Q: What does r²SCAN+rVV10 give for monoclinic (P21/c) ZrO2 with Al on 6.25% and Si on 3.12% of cation sites and compensating vacancies on 1.56% of O sites (0 GPa, Zr29Al2SiO63 quasirandom supercell, single configuration) (remark: not checked against measurements; the polar phase is strongly distorted; the monoclinic phase is strongly distorted)?
A: The energy referenced to the polar Pca21 structure is -19.8 meV per formula unit.

Task: estimate the optB88-vdW on rev-vdW-DF2 geometries result for an ordered monolayer of the carboxylic acid C3H6O2 (R-COOH → RCOO* + ½ H2, R = ethyl) on pristine W(110) (remark: not checked against measurements; a small difference, which magnifies errors; at one density or more, a carboxylate has bent over, and binds through its carbon too).
Answer: energy change per molecule added on taking the packing density from 3.54 to 4.04 per nm² (negative if energy is released) -2.5 eV

Task: estimate the ωB97M-V/SMD//B3LYP-D4 result for the fourth transition state in the aqueous cleavage of the Si-N bond of Si(NH2)2(OH)-N(SiH3)2 (a cluster model of silicon nitride) by HF2⁻ with NH4⁺ (3 further explicit waters, etchant at 1 mol/L, its parts already together, associative path; at this point: H transfer).
Answer: Si-N WBO (bond to leaving group) 0.59, IAO-derived charge of the silicon center 1.81 e and intrinsic atomic orbital (IAO) charge of the departing nitrogen -1.31 e

Q: What does r²SCAN + one-dimensional multiphonon theory with HSE06 coupling give for the point defect N_i in α-Al2O3 (space group R-3c, rhombohedral) (net magnetization 1 μB (q = +2), 2 μB (q = +1)) (remark: the same atoms are lower as another defect; a lower electronic state was found; from an extrapolated curve; such values missed their lab check badly, and real capture can be far faster)?
A: The direct NMP electron capture cross section, 300 K, charge state +2 is 7.6e-15 cm².

Task: estimate the ωB97M-V/SMD//B3LYP-D4 result for the initial transition state for cleaving the Si-Si bond of SiH(SiH3)2-SiH3 (cluster model of Si) with aqueous OH⁻ (no further explicit waters, etchant at 1 mol/L, associative path; at this point: Si-O forms).
Answer: Wiberg bond index of the Si–Si bond to the leaving group 1, IAO-derived charge of the silicon center 0.06 e, intrinsic atomic orbital (IAO) charge of the departing silicon 0.42 e and bond order (Wiberg) of the nascent Si–O bond 0.04

Q: What does B3LYP-D4/C-PCM give for the first transition state in the aqueous cleavage of the Si-O bond of Si(OSiH3)3-OSiH3 (a cluster model of SiO2) by H2F3⁻ (3 further explicit waters, etchant at 1 mol/L, associative path; at this point: Si-F forms)?
A: The Si–O(leaving group) distance is 1.644 Å, the modulus of the imaginary frequency ω_i is 120 cm^-1, the length of the forming Si–F bond is 2.143 Å and the angle between the incoming and leaving groups at the reaction center is 81 degrees.

Q: What does r²SCAN give for interstitial H near the interface of Al2O3 on 4H-SiC(0001) (4.6 Å into the amorphous Al2O3 from interface 2, the C face, (000-1), of 4H-SiC against Al2O3, bonded to 1 O at charge +1, bonded to 1 O at charge -1, Fermi level at the VBM of 4H-SiC, against H2 molecules) (remark: one site in one model; not converged with the cell's size; not checked against measurements)?
A: The formation energy (q = +1) is 0.01 eV.

Q: What does RPBE give for an adsorbed Ni monomer at a type-B step (triangular microfacet) on Au(111) (remark: the same calculation in r2SCAN+rVV10 missed its lab check on metal adatoms; the adatom is metastable, as it's lower once it enters or rearranges the surface)?
A: The atomic adsorption energy at the ascending step edge, relative to the free atom (negative if bound) is -3.012 eV.

Q: What does r²SCAN give for Ni at the coincidence-site interface joining Ru(0001) to TiN(001) (lowest-energy site, one solute atom per 1.01 nm², 16:11 surface unit cell match, twist angle 4.3°, TiN strain 3.1% and -0.2%) (remark: an idealized interface, with no sites tried inside the TiN)?
A: The r_min(Ni–Ti) measured from the solute is 2.37 Å, the r_min(Ni–Ru) measured from the solute is 2.46 Å, the r_min(Ni–N) measured from the solute is 3.20 Å, the Bader charge of the nickel solute is -0.27 e, the m_Hirshfeld of the Ni solute is 0.00 μB and the Voronoi volume of the Ni solute is 12.8 Å3.

Q: What does rev-vdW-DF2 give for the reaction IrH(PF3)4* → Ir(PF3)4* + H* on Ir(111) precovered with 5.0 P per nm² (1.61 nm² cell) (remark: this method missed its lab check on clean surfaces' barriers)?
A: The energy barrier for the surface reaction from the adsorbed initial state is 1.39 eV, the reverse activation energy relative to the separately adsorbed products is 1.81 eV and the E_a,app (from the gas-phase reactant) is 0.83 eV.

Q: What does PBEsol on r²SCAN geometries give for an additional gold atom in the amorphous Si3N4 matrix (lowest-energy site per supercell, averaged over supercells) (remark: not checked against measurements; a learned potential made the glass; the guest binds to a flaw of the glass in some cells; charge or spin leaves the guest in some cells; inside a band)?
A: The (2+/+) thermodynamic transition level above the valence band edge is -0.29 eV.

Q: What does r²SCAN give for polar orthorhombic (Pca21) HfO2 with Be on 3.12% of the cation sites and compensating vacancies on 1.56% of the O sites ((001) thin film, 0% epitaxial strain, one Hf31BeO63 SQS supercell, lowest unconstrained path found for ferroelectric switching of 32 f.u.) (remark: not checked against measurements)?
A: The activation barrier for ferroelectric switching is 49.9 meV per formula unit.

Task: estimate the binary-encounter-Bethe (BEB) theory on G0W0 levels//ωB97X-D3(BJ) result for gaseous InH(OiPr) (name: hydrido(isopropoxo)indium) (remark: not checked against measurements).
Answer: total ionisation cross section σ_ion for 50 eV electrons 14.8 Å², total ionisation cross section σ_ion for 70 eV electrons 15.7 Å², total ionisation cross section σ_ion for 100 eV electrons 15.4 Å², total ionisation cross section σ_ion for 200 eV electrons 12.5 Å², total ionisation cross section σ_ion for 500 eV electrons 7.54 Å² and total ionisation cross section σ_ion for 1000 eV electrons 4.63 Å²

Q: What does rev-vdW-DF2 give for an AlH(CH3) adsorbate on Al-terminated Al3Ti(110) bearing 10.0 Cl atoms nm⁻² (simulation cell of 1.4 nm² in the surface plane) (remark: the surface itself rearranges; the layer rearranges into a lower form than its reference; an adsorbed state may be short-lived; may include a further rebuilding of the surface)?
A: The net Bader charge of the adsorbate is 0.85 e, the change in surface work function after adsorption is 0.12 eV and the largest harmonic frequency of the adsorbed species is 3007 cm^-1.

Task: estimate the RPBE on rescaled r²SCAN geometries result for a freestanding 3.01-nm-thick (11-20)-oriented thin film of Os (space group P63/mmc, hexagonal) (22-layer slab at 300 K, current in the [0001] direction) (remark: not checked against measurements; functionals differ widely on its moments).
Answer: ballistic conductance per unit width for a Fermi level shift of -0.2 eV 39.4 G₀/nm, ballistic conductance per unit width for a Fermi level shift of -0.1 eV 37.9 G₀/nm, ballistic conductance per unit width for a Fermi level shift of +0.1 eV 38.7 G₀/nm and ballistic conductance per unit width for a Fermi level shift of +0.2 eV 37.4 G₀/nm

Q: What does LC-ωPBE give for a near-interface Ga dangling bond backed by three N, SiO2 on the polar faces of GaN (0.7 Å into the GaN from interface 1, the Ga face, (0001), of GaN against SiO2, total charge 0, reaction: among the atoms of Ga• + H2S, a step that breaks Ga-O, Ga-O and S-H and forms Ga-H and Ga-S) (remark: one path at one site in one model; not checked against measurements)?
A: The reaction energy is -1.35 eV.